Calculations on an isolated Zn adatom on the clean p(2×2) buckled-dimer Ge(100) surface with r²SCAN+rVV10 yield a distance to the nearest Ge atom (at the easiest hop's saddle) of 2.65 Å, a height above the clean surface's outermost atom (at the easiest hop's saddle) of 1.04 Å, a Bader charge (at the easiest hop's saddle) of 0.23 e and a magnitude of its Hirshfeld spin moment (at the easiest hop's saddle) of 0.00 μB.
With transition-state theory on r²SCAN+rVV10, we obtain for an adsorbed W monomer on compressively strained Pt(111) (3%, biaxial) (remark: not checked against measurements; the program warned about an electronic state; the prefactor is assumed, and may be tenfold off) a rate per path of hopping in the easiest direction (25 °C) of 9.3e+09 s⁻¹, a rate per path of hopping in the easiest direction (100 °C) of 4.3e+10 s⁻¹ and a rate per path of hopping in the easiest direction (250 °C) of 2.7e+11 s⁻¹.
With r²SCAN+rVV10, we obtain for wurtzite Zn0.67Mg0.33O with Sc on 8.33% of the cation sites and compensating vacancies on 4.17% of the cation sites (stress-free, one quasi-random Zn26Mg16Sc4O48 cell) (remark: not checked against measurements) a lattice constant a of 3.301 Å and a lattice constant c of 4.965 Å.
Calculations on the aqueous cleavage of the Si-O bond of Si(OH)2-O in the ring Si(OH)2O(SiH2O)3 (a cluster model of SiO2) by HF2⁻ with NH4⁺ (3 additional explicit water molecules, 1 M preassociated etchant, associative pathway) with ωB97M-V/SMD//B3LYP-D4 (remark: this method missed its lab check) yield a gas-phase electronic part of the Gibbs energy barrier at 25 °C of -40.2 kJ/mol, a continuum solvation part of the Gibbs energy barrier at 25 °C of 5.1 kJ/mol, a zero-point part of the Gibbs energy barrier at 25 °C of 15.7 kJ/mol, a thermal enthalpy part of the Gibbs energy barrier at 25 °C of -3.9 kJ/mol and an entropic (-TΔS) part of the Gibbs energy barrier at 25 °C of 66.6 kJ/mol.
Calculations on Ir at the Zn position in zinc blende ZnSe (#216) (chemical potentials referenced to the elemental phases) with r²SCAN with HSE06 band edges (remark: not checked against measurements) yield a formation energy with Fermi level in mid gap of 3.55 eV and a most stable charge with Fermi level in mid gap of 0.00 e.
With ωB97M-V with measured sublimation enthalpies, we obtain for the reaction WH2Cp2(g) + 4 CH3CH2OH(g) → W(s) + 4 CH3CHO(g) + 5 C2H4(g) (remark: this method missed its lab check) a reaction enthalpy at 298 K of 2.59 eV.
Calculations on the reaction CoCp2* + H* → Co(Cp)* + CpH* on Co(0001) with harmonic transition-state theory on RPBE//rev-vdW-DF2 (remark: the path may rise further; a lower path, on which other bonds change too, may exist; an H atom lies under the surface at this top, so a lower path may exist; only an estimate, as no saddle converged) yield a log10 of the forward rate constant in s⁻¹ (200 °C, per site at unit coverages) of -9.4, a log10 of the forward rate constant in s⁻¹ (300 °C, per site at unit coverages) of -5.7, a log10 of the forward rate constant in s⁻¹ (400 °C, per site at unit coverages) of -3.1 and a log10 of the backward rate constant in s⁻¹ (300 °C, per site at unit coverages) of -7.1.
With r2SCAN, we obtain for N at the O position in monoclinic zirconia (#14) (O sublattice position coordinated by 3 Zr atoms, mean separation 2.09 Å, total spin magnetization 0 μB (charge state +3), 1 μB (charge state +2), metastable state of the +3 defect) (remark: one charge is never the lowest (negative U); a lower electronic state was found; such barriers missed their lab check, and real ones can be far lower) a classical capture barrier from the configuration-coordinate curves (electron capture at charge +3) of 1.73 eV and a Marcus capture barrier (electron capture at charge +3) of 2.42 eV.
Calculations on Mg at the Hf position neighboring S at the O position in monoclinic hafnium oxide (#14) (charge -1, spin 1/2, on the O site with 3 Hf at a mean 2.08 Å, about C1 symmetry, nucleus: O with 4 Hf at 2.14 to 2.23 Å, 2.9 Å from the atom with the most spin) with HSE06 (remark: this charge is never the stable one) yield a net p spin on the atom (in its PAW sphere) of 0.022 electrons.
With LAK on r²SCAN+rVV10 geometries, we obtain for 2H-MoSe2:S (P63/mmc, [S] = 6.7×10²⁰ cm⁻³, 2.08% of Se sites) (bulk layered compound, periodic impurities in the neutral charge state, lattice vectors from r2SCAN+rVV10 before doping, SOC off) (remark: not checked against measurements) a number of free carriers per dopant in the host's bands of 0.00.
With r²SCAN with half a core hole, we obtain for an O atom (neighbours Zn at 1.90 Å (which has 3 O), In at 2.05 Å (5 O), Zn at 2.09 Å (4 O)) in amorphous In-Ga-Zn oxide (In:Ga:Zn = 2:2:1) (defect-free, quenched sample 7, 1 eV broadening, energy scale calibrated to ZnO's measured peak) (remark: not checked against measurements; a learned potential made the glass) a peak cross-section of the O K-edge absorption (1st of 4 peaks) of 0.92 Mb, a peak cross-section of the O K-edge absorption (2nd of 4 peaks) of 0.77 Mb, a peak cross-section of the O K-edge absorption (3rd of 4 peaks) of 0.76 Mb and a peak cross-section of the O K-edge absorption (4th of 4 peaks) of 0.49 Mb.
With PBE0-D3(BJ)//ωB97X-D3(BJ), we obtain for the gas-phase dissociative ionization e⁻ + Pd(NH2)(acac) → Pd(acac)⁺ + NH2 + 2 e⁻ (acac: acetylacetonato) (remark: not checked against measurements) a thermochemical threshold energy at 0 K of 9.61 eV.